Computed values

According to MACE-MPA-0 (machine-learned potential), HfCo6Ge6 in P6/mmm has an enthalpy of formation of -0.31 eV/atom.
At the r2SCAN meta-GGA level, HfSnO4 in Pmma shows an electron band mass of 0.76 m_e.
According to GGA-PBE, Na2CuGe2O6 in P21/c has a ρ of 3.551 g cm⁻³, an average nearest-neighbour interatomic distance of 1.871 angstrom, a cell length a of 5.949 angstrom, a unit-cell parameter b of 10.13 angstrom, a lattice parameter c of 5.676 angstrom and a lattice angle β of the conventional cell of 106.4 deg.
According to r2SCAN meta-GGA, RhAgCu in P3m1 (remark: doubtful) has a mean carrier speed at the Fermi energy of 3.876 10⁵ m/s.